RPBE predicts that VN (Fm-3m) (in shear on (111) along [11-2], other stresses relaxed) (remark: the same calculation in r2SCAN missed its lab check; in r2SCAN the structure is unstable, or nearly so, even before it's strained; another distortion may set in much earlier; earlier instabilities weren't tested) has a theoretical shear strength at the first true-stress peak of 42.4 GPa.
r²SCAN gives TaAl₃ (I4/mmm) (D022 structure, in shear on (110) along [1-11], other stresses relaxed) (remark: this method missed its lab check; in r2SCAN an instability sets in before the peak) a theoretical shear strength at the first true-stress peak of 15.5 GPa and a τ_ideal/G of 0.147.
GGA-PBEsol predicts that ZnTe (F-43m) (in shear on (111) along [1-10], other stresses relaxed) (remark: the same calculation in r2SCAN missed its lab check; another distortion may set in much earlier) has a theoretical shear strength at the first true-stress peak of 3.72 GPa.
RPBE predicts that AlAs (F-43m) (under a constant hydrostatic pressure of 4 GPa, in shear on (111) along [11-2], other stresses relaxed, stress and strain counted from the hydrostatic state) (remark: not checked against measurements) has a theoretical shear strength at the first true-stress peak of 4.78 GPa and an engineering shear strain γ at the ideal shear strength of 31.5 %.
RPBE gives TaC (Fm-3m) (in shear on (110) along [1-10], other stresses relaxed) (remark: the same calculation in r2SCAN missed its lab check; in r2SCAN an instability sets in before the peak) a theoretical shear strength at the first true-stress peak of 34.8 GPa.
r²SCAN gives CuI (F-43m) (in shear on (111) along [11-2], other stresses relaxed) (remark: this method missed its lab check; another distortion may set in much earlier) a theoretical shear strength at the first true-stress peak of 2.35 GPa and a τ_ideal/G of 0.204.
RPBE gives InP (P6₃mc) (wurtzite structure, in shear on (0001) along [2-1-10], other stresses relaxed) (remark: the same calculation in r2SCAN missed its lab check) a theoretical shear strength at the first true-stress peak of 5.13 GPa.
r²SCAN predicts that InN (P6₃mc) (wurtzite structure, in shear on (0001) along [1-100], other stresses relaxed) (remark: this method missed its lab check) has a theoretical shear strength at the first true-stress peak of 10.6 GPa and a τ_ideal/G of 0.209.
r²SCAN predicts that an ordered alloy with Sc on 1 of 6 Ga sites in GaN (P63mc) (wurtzite structure, neutral Ga5ScN6 cell of symmetry P31m, in shear on (10-10) along [-12-10], other stresses relaxed) (remark: not checked against measurements; earlier instabilities weren't tested) has a theoretical shear strength at the first true-stress peak of 14.7 GPa, an engineering shear strain γ at the ideal shear strength of 26.3 % and a solute-induced relative change in the ideal shear strength (ISS) of the host of -28.9 %.
GGA-PBEsol predicts that CdSe (P6₃mc) (wurtzite structure, in shear on (10-10) along [-12-10], other stresses relaxed) (remark: the same calculation in r2SCAN missed its lab check) has a theoretical shear strength at the first true-stress peak of 2.23 GPa.
r²SCAN gives Si (P6₃/mmc) (hexagonal-diamond structure, in shear on (0001) along [2-1-10], other stresses relaxed) (remark: this method missed its lab check) a theoretical shear strength at the first true-stress peak of 10.0 GPa and a τ_ideal/G of 0.185.
RPBE gives Al₃Sc (Pm-3m) (L12 structure, in shear on (001) along [100], other stresses relaxed) (remark: the same calculation in r2SCAN missed its lab check; in r2SCAN an instability sets in before the peak; the crystal gives way abruptly) a theoretical shear strength at the first true-stress peak of 9.37 GPa.
GGA-PBEsol gives an ordered alloy with B substituting for 1 of 4 Al atoms in AlN (P6₃mc) (wurtzite structure, neutral Al3BN4 cell of symmetry Cm, B fills whole (0001) planes, in shear on (10-10) along [-12-10], other stresses relaxed) (remark: not checked against measurements; the cell distorts with no load, and only one orientation of that was followed; B has broken a bond, so the cell is no longer wurtzite; earlier instabilities weren't tested) a theoretical shear strength at the first true-stress peak of 10.1 GPa, an engineering shear strain γ at the ideal shear strength of 19.2 % and a solute-induced relative change in the ideal shear strength (ISS) of the host of -39.6 %.
GGA-PBEsol predicts that W (Pm-3n) (A15 structure, in shear on (001) along [110], other stresses relaxed) (remark: the same calculation in r2SCAN missed its lab check; in r2SCAN an instability sets in before the peak) has a theoretical shear strength at the first true-stress peak of 23.2 GPa.
RPBE predicts that an ordered alloy with Si substituting for 1 of 8 Ga atoms in GaAs (F-43m) (neutral Ga7SiAs8 cell of symmetry F-43m, in shear on (111) along [11-2], other stresses relaxed) (remark: not checked against measurements; another distortion may set in much earlier; earlier instabilities weren't tested) has a theoretical shear strength at the first true-stress peak of 4.55 GPa, an engineering shear strain γ at the ideal shear strength of 38.5 % and a solute-induced relative change in the ideal shear strength (ISS) of the host of -14.1 %.